First-principles data

DFT-PBE run on CaZn2CdO4 (space group Pm) (remark: doubtful) finished: reciprocal of the direction-averaged inverse hole effective mass = 1.832 mₑ
DFT-PBEsol run on Na4HgAs2 (space group R-3m) finished: reciprocal of the direction-averaged inverse hole effective mass = 0.584 mₑ, arithmetic mean of the Voigt and Reuss shear moduli = 10.68 GPa, modulus of elasticity (Hill average) = 27.58 GPa, C11 = 42.57 GPa, C12 = 10.27 GPa
DFT-r2SCAN run on MgInAlO4 (space group R3m) finished: reciprocal of the direction-averaged inverse hole effective mass = 2.588 mₑ
DFT-r2SCAN run on Zr2TiGeO8 (space group Cm), ε_biax = +2% in the (100) plane (remark: doubtful) finished: reciprocal of the direction-averaged inverse hole effective mass = 6.889 mₑ
DFT-PBE run on InGaO3 (space group Cm), ε_biax = -3% in the (100) plane (remark: doubtful) finished: reciprocal of the direction-averaged inverse hole effective mass = 2.333 mₑ
WC run on RbK5I6 (space group C2/m) finished: reciprocal of the direction-averaged inverse hole effective mass = 0.996 mₑ
GLLB-SC run on BaZrO2Cl2 (space group P4mm), at 4 GPa (remark: doubtful) finished: reciprocal of the direction-averaged inverse hole effective mass = 1.857 mₑ
DFT-r2SCAN run on Sc2In2GaN5 (space group R3m), [0001] axis strained uniaxially by +1% finished: reciprocal of the direction-averaged inverse hole effective mass = 0.472 mₑ